| Crystal | Symmetry | Case | Theory | Result |
|---|---|---|---|---|
| HgZnGeTe<sub>4</sub> | I-4 | - | HSE06 | computed E<sub>gap</sub> 1.40 eV |
| Sc2NaB2O2 | R-3m | spin-orbit: if heavy | r2SCAN | r2SCAN resistivity of a square wire of width 8 nm at 300 K, including any spin-orbit correction 94.0 μΩ-cm |
| ZnIn<sub>3</sub>SnN<sub>5</sub> | P2<sub>1</sub> | - | HSE06 | computed direct band gap 0.95 eV |
| FeAlN2 | P-4m2 | - | r2SCAN | shear modulus 90 GPa; elastic modulus 233 GPa |
| Cu<sub>2</sub>GaAl<sub>2</sub> | P-3m1 | - | r2SCAN | net magnetization 0.00 μB per atom |
| FeCoNi<sub>2</sub> | I4/mmm | - | r2SCAN | shear modulus 83 GPa; elastic modulus 219 GPa |
| Ru<sub>2</sub>GaP | P2<sub>1</sub> | - | r2SCAN | computed E<sub>gap</sub> 0.00 eV |
| Sn<sub>2</sub>Sb<sub>2</sub>Te<sub>2</sub>Se<sub>3</sub> | P-3m1 | - | r2SCAN | volume per atom 30.1 Å³/atom |